| Formula | Space group | Case | Method | Remark | Relative energy E<sub>rel</sub> (reference: Immm ordering) [meV/atom] |
|---|---|---|---|---|---|
| Sc3Sb2Te | C2/m | C2/m order | SCAN+rVV10 | doubtful: it includes the strain energy of another functional's geometry | 0.004 |
| Br<sub>3</sub>In<sub>2</sub>Na | C2/m | C2 order with 50% unlike pairs | CAM-B3LYP | doubtful: it includes the strain energy of another functional's geometry | -0.282 |
| Ca<sub>2</sub>CdO<sub>3</sub> | C2/m | - | HSE06 hybrid DFT | - | 1.654 |
| MgSe<sub>3</sub>Sn<sub>2</sub> | C2/m | Imm2 order | MACE-MPA-0 (machine-learned potential) | - | 0.000 |
| MgZnLa2In2 | Cmme | - | HSE06 hybrid DFT | doubtful: it includes the strain energy of another functional's geometry | 11.85 |
| Sr2CaMgCl8 | Cmmm | - | DFT-LDA | doubtful: it includes the strain energy of another functional's geometry | -2.067 |
| CaPb<sub>2</sub>Te<sub>3</sub> | C2/m | - | SG4 | doubtful: it includes the strain energy of another functional's geometry | 4.448 |
| Cd2SnS3 | C2/m | C2/m order | rev-vdW-DF2 | doubtful: it includes the strain energy of another functional's geometry | -10.17 |
| Ba2SrO3 | Immm | Imm2 order | DFT-LDA | - | -0.002 |
| GaI<sub>3</sub>Na<sub>2</sub> | C2/c | - | DFT-LDA | doubtful: it includes the strain energy of another functional's geometry | -0.474 |
| MoO<sub>8</sub>Tl<sub>2</sub>W | Pmmm | - | rMS-RPBEl | doubtful: it includes the strain energy of another functional's geometry | 7.204 |
| MgNi<sub>2</sub>O<sub>3</sub> | C2/m | - | HSE06 hybrid DFT | doubtful: two programs disagree under PBEsol | -2.178 |
| GeSe<sub>3</sub>Sn<sub>2</sub> | C2/m | C2/m order | vdW-DF-cx | doubtful: it includes the strain energy of another functional's geometry | -1.326 |
| BaSr2O3 | C2/m | - | r2SCAN+D4 | - | -1.967 |
| Au<sub>2</sub>Cs<sub>3</sub>I | C2/c | - | HSE06 hybrid DFT | - | -0.097 |
| Lu<sub>2</sub>SSe<sub>2</sub> | C2 | - | HSE06 hybrid DFT | - | -4.364 |